DFT results

RPBE//r²SCAN+rVV10 run on amorphous InGaZnO₄ with 6.9 OH/nm², reaction O-H* + Hf(NMe2)4 → O-Hf(NMe2)3* + HNMe2 (first ligand exchange), 1.16 nm² cell (remark: not checked against measurements; one patch of a glass that a learned potential made) finished: energy of reaction between isolated reactants and isolated products = -0.67 eV, reaction energy for the lowest-energy site found, between separated reactants and separated products = -0.37 eV, reaction energy to the adsorbed product state, referenced to the separated reactants, before desorption = -0.18 eV, desorption energy of the gaseous product = -0.49 eV
HSE06-D3(BJ)//r²SCAN+rVV10 run on dimerized Si(100)-(2×1) surface saturated with one H atom per dimer atom, reaction Si-H* + SiH3(NSi2H6) → Si-SiH3* + disilazane, 1.18 nm² cell (remark: not checked against measurements) finished: reaction energy from the separated reactants to the adsorbed products = -0.34 eV, ΔE, separated reactants → separated products = 0.06 eV, desorption energy of the gaseous by-product = 0.40 eV
rev-vdW-DF2 run on CHOH* → CH* + OH* on Mo(110) (remark: not checked against measurements) finished: energy of reaction with all species adsorbed separately = -2.20 eV
rev-vdW-DF2 run on reaction Ta(N(CH3)2)5(NH)* → Ta(N(CH3)2)4(NH)* + N(CH3)2* on N-terminated ε-TaN(10-11) (remark: this method puts whole depositions too far uphill) finished: energy of reaction with all species adsorbed separately = -2.70 eV
r²SCAN+rVV10//rev-vdW-DF2 run on the reaction NH* → H* + N* on N/Ti-terminated TiN(100) (remark: not checked against measurements) finished: energy of reaction with all species adsorbed separately = 1.53 eV
HSE06-D3(BJ)//r²SCAN+rVV10 run on methylated amorphous SiO₂ with 2.8 Si-CH₃/nm² and 1.4 OH/nm² (model of SiOCH), reaction O-H* + hexyne → O-(hexyne·H)* (hexyne = 3-hexyne), 1.45 nm² cell (remark: not checked against measurements; one patch of a glass that a learned potential made; the slab may have a lower form) finished: reaction energy from the separated reactants to the adsorbed products = -1.73 eV
RPBE//rev-vdW-DF2 run on the reaction C2H5* → CH3CH* + H* on Ru(10-15) (remark: not checked against measurements) finished: energy of reaction with all species adsorbed separately = -0.23 eV
r²SCAN+rVV10//rev-vdW-DF2 run on CHCHCCHCHO* dissociation to CHCHCCHCO* + H* at the (111) surface of copper (remark: not checked against measurements) finished: energy of reaction with all species adsorbed separately = 0.38 eV
r²SCAN+rVV10//rev-vdW-DF2 run on the reaction SiClN(C(CH3)(NCH3))(CH3)* → SiN(C(CH3)(NCH3))(CH3)* + Cl* on Ni-terminated δ-Ni2Si(100) (axes b < a < c) (remark: not checked against measurements; the surface itself rearranges) finished: energy of reaction with all species adsorbed separately = 0.00 eV
rev-vdW-DF2 run on SiHCH₃* → CH₃* + SiH* on Si-terminated NiSi₂(111) (remark: not checked against measurements) finished: energy of reaction with all species adsorbed separately = -0.24 eV
HSE06-D3(BJ)//r²SCAN+rVV10 run on F/NH-terminated β-Si₃N₄(0001) (6.0 F/nm², 6.0 NH/nm²), etch step (*N)SiF3 + *Si-F → *N-*Si + SiF4(g), where the two that stay were already bonded before the step (SiF4 leaving, with a neighbour's F; once the site has reacted with 2 HF), 1.50 nm² cell (remark: not checked against measurements; the product is barely a minimum) finished: ΔE to the adsorbed final state, prior to desorption = 2.74 eV
r²SCAN+rVV10//rev-vdW-DF2 run on NH₂NH* → NH₂* + NH* on Rh(211) (remark: not checked against measurements; the slab's lower magnetic state isn't used) finished: energy of reaction with all species adsorbed separately = -1.63 eV
ωB97M-V//r²SCAN+rVV10 run on fluorinated α-Al₂O₃ (0001) surface with an F coverage of 15.3 nm⁻², ligand transfer F* + AlCl(CH3)2 → CH3* + AlFCl(CH3), which hands CH3 to a top Al atom (originally bonded to 3 O and 3 F), 1.37 nm² cell (remark: not checked against measurements; a surface atom is also pulled from its site) finished: reaction energy to the adsorbed products, referenced to the separated reactants, excluding desorption = 0.47 eV
optB88-vdW//rev-vdW-DF2 run on reaction SiH2Br* → SiHBr* + H* on Si-terminated ZrSi2(021) (axes c < a < b) (remark: not checked against measurements) finished: energy of reaction with all species adsorbed separately = -0.25 eV
optB88-vdW//rev-vdW-DF2 run on decomposition of chemisorbed or physisorbed CH₃ to surface-bound CH₂ and H on Al/Ir-terminated IrAl(110) (remark: not checked against measurements) finished: energy of reaction with all species adsorbed separately = 0.07 eV
r²SCAN+rVV10//rev-vdW-DF2 run on reaction Si2H6* → 2 SiH3* on Si-terminated MnP-type RhSi(011) (axes b < a < c) (remark: not checked against measurements) finished: energy of reaction with all species adsorbed separately = -1.59 eV
optB88-vdW//rev-vdW-DF2 run on C₂H₅* → CH₃CH* + H* on Si-terminated TiSi(210) (b < c < a) (remark: not checked against measurements) finished: energy of reaction with all species adsorbed separately = -0.20 eV
r²SCAN+rVV10//rev-vdW-DF2 run on the reaction CH2CH(CH2)O* → CH2CHCH2* + O* on Ir(111) (remark: not checked against measurements) finished: energy of reaction with all species adsorbed separately = -0.48 eV
r²SCAN+rVV10 run on Si₀.₅Ge₀.₅(100)(2×1) with one H per dimer atom, etch step (*Ge)2(*SiH)GeH + H2O2(g) → (*Ge)2GeH(OH) + *SiH(OH) (H2O2 breaking the Ge-Si dimer bond), 1.22 nm² cell (remark: not checked against measurements; one random arrangement of the alloy) finished: reaction energy with the separated reactants as the zero of energy = -4.71 eV
r²SCAN+rVV10//rev-vdW-DF2 run on BN(C(CH₃)(NCH₃))(CH₃)* → Me-amd* + B* on Ni(111), Me-amd: N,N'-dimethylacetamidinate (remark: not checked against measurements) finished: energy of reaction with all species adsorbed separately = 1.03 eV
rev-vdW-DF2 run on reaction W(C6H6)2* + O* → W(cyclo[CCHCHCHCHCH])(C6H6)* + OH* on W(110) (remark: this method puts whole depositions too far uphill) finished: energy of reaction with all species adsorbed separately = -3.38 eV
rev-vdW-DF2 run on Al(C₂H₅)₂* + RhCl₃* → Al(C₂H₅)₂Cl* + RhCl₂* on RhAl(110) (Al/Rh termination) (remark: this method puts whole depositions too far uphill) finished: energy of reaction with all species adsorbed separately = -1.00 eV
r²SCAN+rVV10//rev-vdW-DF2 run on dissociation of adsorbed CH₂CNH into CH₂CN* and H* on Si-terminated CoSi₂(111) (remark: not checked against measurements) finished: energy of reaction with all species adsorbed separately = 0.51 eV
r²SCAN+rVV10//rev-vdW-DF2 run on *CHCHCHCHCH → *CHCHCCHCH + *H on theta-CuAl₂(001) (Al-terminated) (remark: not checked against measurements) finished: energy of reaction with all species adsorbed separately = 0.19 eV